{"compound": "ZrMo₂SiC₄", "space_group": "P3m1, #156", "method": "optB86b-vdW", "density of states within about 0.2 eV of the Fermi level [states/eV per atom]": 0.344}
{"compound": "YAu₂Si₂ (yttrium gold silicide)", "space_group": "I4/mmm, #139", "system": "at the lattice parameters of YFe₂Si₂", "method": "r2SCAN", "density of states within about 0.2 eV of the Fermi level [states/eV per atom]": 0.202}
{"compound": "La₃ZnN₃ (lanthanum zinc nitride)", "space_group": "P4/mmm, #123", "method": "PBEsol", "density of states within about 0.2 eV of the Fermi level [states/eV per atom]": 0.424, "shear modulus (Hill average) [GPa]": 63.60, "Young's modulus (Hill average) [GPa]": 161.3, "elastic constant C11 [GPa]": 194.2, "elastic constant C12 [GPa]": 91.34, "elastic constant C13 [GPa]": 67.31}
{"compound": "SrCuSi (strontium copper silicide)", "space_group": "P6̄m2, #187", "method": "PBEsol", "density of states within about 0.2 eV of the Fermi level [states/eV per atom]": 0.569, "mean Fermi velocity [10⁵ m/s]": 5.082, "Drude plasma energy (mean over directions) [eV]": 4.911, "Drude plasma energy (in the basal plane) [eV]": 5.883, "Drude plasma energy (along c) [eV]": 1.773, "resistivity times mean free path, ρλ (mean over directions) [10⁻¹⁶ Ω m²]": 14.04}
{"compound": "Lu₃TaN₄ (lutetium tantalum nitride)", "space_group": "Cmmm, #65", "method": "r2SCAN", "density of states within about 0.2 eV of the Fermi level [states/eV per atom]": 0.205}
{"compound": "LaPd4Au", "space_group": "Cmmm", "method": "LDA", "density of states within about 0.2 eV of the Fermi level [states/eV per atom]": 0.561}
{"compound": "Ca₂Au intermetallic", "space_group": "I4/mmm, #139", "system": "at the lattice parameters of Ca₂Rh", "method": "HSE06", "remark": "doubtful", "density of states within about 0.2 eV of the Fermi level [states/eV per atom]": 0.596}
{"compound": "Zr₂CuSb₃ (zirconium copper antimonide)", "space_group": "P4̄m2, #115", "method": "optB88-vdW", "density of states within about 0.2 eV of the Fermi level [states/eV per atom]": 0.559}
{"compound": "Pd₅Ag₃ intermetallic", "space_group": "Cmmm, #65", "method": "AM05", "density of states within about 0.2 eV of the Fermi level [states/eV per atom]": 0.858}
{"compound": "Ta2MoIr", "space_group": "P4/mmm", "system": "on the lattice of Ta2MoCo", "method": "r2SCAN+rVV10", "density of states within about 0.2 eV of the Fermi level [states/eV per atom]": 0.557, "mean Fermi velocity [10⁵ m/s]": 5.241}
{"compound": "Ag₂RhCu intermetallic", "space_group": "P4mm, #99", "system": "at the lattice parameters of Ir₂RhCu", "method": "TPSS", "density of states within about 0.2 eV of the Fermi level [states/eV per atom]": 0.919, "mean Fermi velocity [10⁵ m/s]": 3.294}
{"compound": "Ti₂WAl intermetallic", "space_group": "Fm3̄m, #225", "method": "r2SCAN", "density of states within about 0.2 eV of the Fermi level [states/eV per atom]": 0.653, "mean Fermi velocity [10⁵ m/s]": 3.327, "Drude plasma energy (mean over directions) [eV]": 3.585, "resistivity times mean free path, ρλ (mean over directions) [10⁻¹⁶ Ω m²]": 12.70}